| Formula | Symmetry | Method | Total magnetic moment per atom [μB/atom] |
|---|---|---|---|
| Mn₂Ni₃Ga | #164 | r2SCAN | 1.61 |